Calculations on C on Si's site with added H near the interface of nitrided SiO2 on 4H-SiC(11-20) (0.9 Å into the 4H-SiC from interface 1) with DFT-HSE06 (remark: one site in one model) yield an integrated spin density in charge state -1 of 0.00 Bohr magnetons.
Calculations on oxygen vacancy with incorporated nitrogen near the interface between amorphous HfO2 and the amorphous SiO2 beneath it (2.0 Å into the amorphous HfO2 from interface 1) with DFT-HSE06 (remark: one site in one model) yield an integrated spin density in charge state 0 of 1 Bohr magnetons, a shortest bond length of the N atom, to Hf, charge state 0 of 2.184 Å, an IAO charge of the N atom, charge state 0 of -0.74 e and a largest Hirshfeld atomic magnetic moment, on N, in charge state 0 of 0.65 Bohr magnetons.
Calculations on a regular Si-Si bond with added S near the interface of SiO2 on Si(001) (0.2 Å into the amorphous SiO2 from interface 2) with DFT-HSE06 (remark: one site in one model) yield an integrated spin density in charge state +1 of 1 Bohr magnetons, a shortest bond length of the S atom, to Si, charge state +1 of 2.186 Å, an IAO charge of the S atom, charge state +1 of -0.28 e and a largest Hirshfeld atomic magnetic moment, on Si, in charge state +1 of 0.51 Bohr magnetons.